compound & system & method & remark & result \\
\hline
clean Si(111)-2×2 with adatoms & band of the rock of PH2 bonded to Si (one mode per cell) at the reacting site after the step PH3(g) → PH2* + H* (at an adatom and the nearest rest atom (bare Si and bare Si)), cell covering 1.5 square nanometres & r2SCAN+rVV10 & not checked against measurements; this method's intensities are noisy on Si and Ge, and weak ones by twofold or more; the product may have lower forms & infrared intensity per cell for polarization perpendicular to the surface 0.3 km/mol \\
OH-terminated amorphous SiO$_{2}$ (4.1 OH nm⁻²) & band of the antisymmetric deformation of SiH3 bonded to O (2 modes per cell) at the reacting site before the step O-H* + O-SiH3* → (O)2SiH2* + H2 (earlier: SiH3(NiPr2) binds at O-H and loses NiPr2 as HNiPr2), cell covering 1.5 square nanometres & GGA-PBEsol & not checked against measurements; one small patch, and a learned potential made the glass; rough, from few k-points & IR intensity per cell summed over both in-plane directions 180 km/mol \\